First-principles data

Formula & Space group & System & Method & Result \\
\hline
Mg2CdZnSe4 & I-42m, no. 121 & (114) surface plane & r2SCAN+rVV10 & specific surface energy 0.8 J/m² \\
Sc2Hg2O & Fd-3m, no. 227 & - & r2SCAN+rVV10 & ρ_calc 8.62 g/cc; energy above the convex hull of competing phases 96 meV/atom; atomization energy per atom 4.06 eV/atom; electronic DOS g(EF) 0.52 per eV per atom \\
NaBa7Fe2Ti3Nb3O24 & R3m, no. 160 & - & r2SCAN+U & elastic shear modulus 85 GPa; Young's modulus 212 GPa \\
La3Cu3P4 & I-43d, no. 220 & (310) surface plane & DFT (PBEsol) & specific surface energy 1.0 J/m² \\
WPt2 & Immm & - & r2SCAN meta-GGA & K0 316 GPa \\
Zr3Nb2Ge3 & P63/mcm, no. 193 & (11-22) surface plane & r2SCAN meta-GGA & specific surface energy 2.0 J/m² \\
ZnGa2SnN4 & Pmn21, no. 31 & - & r2SCAN meta-GGA & K0 173 GPa \\
NaScTi15O32 & Pmm2, no. 25 & - & B3LYP, of the electrons alone, at long wavelengths & refractive index 1.931; birefringence magnitude 0.734 \\